Simulation summary

clean Ru(0001), surface Ru atom (bonded to 9 Ru, and to O and C of the adsorbate; level with the adsorbate-free surface's top heavy atom) beside reacted RuCpEt(CO)2 (split into C8H10ORu (on Ru) and CO (on Ru)), coverage 0.99 × 10¹⁴ cm⁻²
functional: r²SCAN+rVV10
remark: other products may be lower
shortest Ru–Ru bond length: 2.58 angstrom
upper end of the Ru–Ru bond-length range: 2.75 angstrom
d(Ru–O_ads): 2.32 angstrom
d(Ru–C_ads): 2.61 angstrom